- NiTe2Zn(10-10) surface (P-3m1, #164), 3.7 Å thick film: PET-OMat-S (machine-learned potential) γ_surf 0.26 J m-2
- CuLiNaO8W2 (P1, #1): SevenNet-0 (machine-learned potential) shear modulus (VRH average) 32.47 GPa, Young's modulus (Voigt–Reuss–Hill average) 83.99 GPa, highest Γ-point phonon frequency of the simulation cell 815.0 1/cm, Li2CuW2O8–Na2CuW2O8 mixing energy (P-1 endmembers as reference) 6.452 meV atom⁻¹, Poisson's ratio (Hill) 0.293, longitudinal sound speed in the polycrystalline material 4.217 km s⁻¹
- HfS2Se2Sn (Cm, #8): PBE+D3(BJ) volume 23.9 A^3/atom
- GaN2Sc(11-20) surface (R-3m, #166), 6.2 Å thick film: LDA valence band maximum below the vacuum level 4.32 eV
- orthorhombic iron tetraboride(001) surface, 4.5 Å thick film: r2SCAN (remark: doubtful) DOS near EF (about ±0.2 eV) 0.394 states/eV per atom
- β-MnNi: PBEsol lattice parameter a 2.870 angstrom [experimental value: a = 2.97 Å (β, cubic, powder, precipitate isolated from aged Fe-Ni-Mn martensite, X-ray diffraction)]
- SSeW (P3m1, #156), isolated sheet, 3 monolayers: MS2 (remark: doubtful) valence band maximum below the vacuum level 4.61 eV
- Ag2Al4MoTi (P4/mmm, #123): optB88-vdW DOS near EF (about ±0.4 eV) 0.641 states/eV per atom, degree of spin polarisation around EF 9.51 %, maximum atom-resolved spin moment 0.942 Bohr magnetons